* GaAl2Sb3 (P3m1, No. 156), (11-20) face, film thickness 6.6 Å: GGA-PBE CBM depth below vacuum 4.73 eV
* BiSb3Te6 (Pm, No. 6), two-dimensional crystal, 1-layer-thick film: r²SCAN+D4 CBM depth below vacuum 4.13 eV
* ordered Mg0.8Zn0.2S (C2/m, No. 12), (100) face, film thickness 10.6 Å: HSE06@PBE CBM depth below vacuum 3.40 eV
* BaBiO2Br (I4mm, No. 107), (100) face, film thickness 8.1 Å: GGA-PBE CBM depth below vacuum 2.72 eV
* Mg2ZnO3 (P-3m1, No. 164), (10-10) face, film thickness 5.2 Å: HSE06 CBM depth below vacuum 3.90 eV
* ordered InSe0.5S0.5 (R3m, No. 160), two-dimensional crystal, layer count 4: HSE06@PBE (remark: doubtful) CBM depth below vacuum 4.97 eV
* Hf3TiS8, sheet: HSE06 CBM depth below vacuum 5.15 eV
* fluorite CdF2 (Fm-3m, No. 225), (111) face, film thickness 9.5 Å: PBE0@PBE CBM depth below vacuum 4.50 eV; vs measured: CdF2 (fluorite, Fm-3m): electron affinity 4 eV (single crystal, photoemission yield)
* TlIn2P3 (P3m1), (11-20) surface, 6.3 Å film: GGA-PBE CBM depth below vacuum 4.38 eV
* 2H-WSSe, two-dimensional crystal, layer count 2: r²SCAN (remark: doubtful) CBM depth below vacuum 4.82 eV
* ZrO2, (010) film, about 8 Å thick, with Ti for the outermost Zr: LDA CBM depth below vacuum 2.77 eV
* wurtzite CuCl (P63mc, No. 186), (11-20) face, film thickness 5.6 Å: HSE06 CBM depth below vacuum 2.95 eV
* HfSSe (P-3m1), sheet, 3 layers: LDA CBM depth below vacuum 5.41 eV
* ordered In0.5Ga0.5N, thin film exposing the (11-20) face, approximately 8 Å thick, indexed in the unit cell of the ordered structure: GGA-PBE CBM depth below vacuum 4.60 eV
* AgNO2 (Imm2, No. 44), two-dimensional crystal, 1-layer-thick film: optB86b-vdW CBM depth below vacuum 5.24 eV
* zinc-blende AlSb, (110) face, film thickness 15.4 Å: LDA CBM depth below vacuum 4.47 eV; vs measured: electron affinity 3.65 eV (single crystal, (110) face, photoelectric threshold minus gap)
* NaH (Fm-3m), (110) surface, 8.5 Å film: r²SCAN CBM depth below vacuum 0.99 eV
* ordered In0.8Al0.2P (R3m, No. 160), (11-20) face, film thickness 6.1 Å: GGA-PBEsol CBM depth below vacuum 4.76 eV
* CdZnTe2, (11-20) film, about 9 Å thick ({110} on the underlying cubic axes): GGA-PBE CBM depth below vacuum 3.59 eV
* Na2HgO2, thin film exposing the (110) face, ~7 Å thick, outermost Hg replaced by Cu: PBE+D3(BJ) CBM depth below vacuum 4.00 eV
* BiSbSe3 (R3m, No. 160), two-dimensional crystal, 1-layer-thick film: PBE+D3(BJ) (remark: doubtful) CBM depth below vacuum 4.95 eV
* RbSrCO3F (P-6m2, No. 187), (11-20) face, film thickness 5.3 Å: HSE06 CBM depth below vacuum 1.42 eV
* Na2ReBr6, two-dimensional crystal: HSE06 CBM depth below vacuum 4.63 eV
* BiI3-type FeCl3, two-dimensional crystal, 1-layer-thick film: rev-vdW-DF2 (remark: not the ground state) CBM depth below vacuum 7.04 eV